As1 Sc2 Zr1 [Cmcm, no. 63] by r2SCAN → (ρλ)_max (worst transport axis) 29.9 ×10⁻¹⁶ Ω m²
Au5 In1 Si1 [P4/mmm, no. 123] by r2SCAN → (ρλ)_max (worst transport axis) 12.0 ×10⁻¹⁶ Ω m²
Al1 Nb1 Zn1 [Amm2, no. 38] by r2SCAN → (ρλ)_max (worst transport axis) 37.5 ×10⁻¹⁶ Ω m²
YZr4Zn5 [P4/mmm] by r2SCAN → (ρλ)_max (worst transport axis) 65.1 ×10⁻¹⁶ Ω m²